First-principles data

formula & symmetry & method & remark & ω_max(Γ) [cm-1] \\
\hline
RhPdAs & P4/nmm & PBEsol & without LO-TO splitting & 296 \\